Compound  Symmetry  Case  measured  Method  Calculated energy gap [eV]
CdIn2S4  Fd-3m, #227  -  band gap = 2.28 eV (spinel, 300 K, indirect, allowed, optical)  HSE06@PBE  1.91
Na3Nb2O9Ta  P-3m1, #164  at 5 gigapascals  -  HSE06@PBE  3.72
Bi2Se3Te3Y2  Cm, #8  -1.5% (100) biaxial strain  -  vdW-DF-C09  1.11
GaInS2  P-3m1, #164  -  -  GW (G0W0@PBE)  1.93
S6Sn2Ta  P-3m1, #164  at 3 gigapascals  -  LDA (VWN)  0.00
cubic perovskite GeI3K  -  -  -  PBE0  1.30
Al3InO6  R3, #146  +1.5% (10-10) biaxial strain, out-of-plane dimension fixed  -  PBE0@PBE  5.68
Ge3Si7  Cm, #8  -1% (100) biaxial strain  Si0.70Ge0.30 (alloy, amorphous): optical gap = 1.5 eV (film, hydrogenated amorphous alloy)  PBE0@PBE  1.58